DFT results

| Crystal | Space group | Case | Functional | Formation energy [eV] |
|---|---|---|---|---|
| monoclinic VSiP | C2/m | neutral vanadium-site vacancy ($\mathrm{v_{V}}$), V-rich | r2SCAN meta-GGA | 3.24 |
| orthorhombic ZrMnP | Pnma | neutral Zr-site vacancy ($\mathrm{V_{Zr}}$), Zr-rich | r2SCAN meta-GGA | 3.16 |
| rhombohedral Ca$_{3}$MoO$_{6}$ | R$\bar{3}$ | neutral O-site vacancy ($\mathrm{V_{O}}$), site 18f at 0.03 0.19 0.4, O-rich | r2SCAN meta-GGA | 5.18 |
| orthorhombic MgScZr$_{2}$N$_{4}$ | Imma | neutral Sc-site vacancy ($\mathrm{V_{Sc}}$), Sc-rich | r2SCAN meta-GGA | 4.45 |